Simulation summary

1. B20 CoSi, B substitutional on Si (B(Si)): RPBE (remark: not checked against measurements) relaxation volume ΔV_rel -4.9 Å^3, on-site magnetic moment of the solute 0.0 μB, ΔM_tot (defective minus pristine cell) 0.0 μB, dE_f/dε for biaxial strain in the (001) plane, tension positive 77 meV/%, strain coefficient of the formation energy for uniaxial stress along [100], tension positive 28 meV/%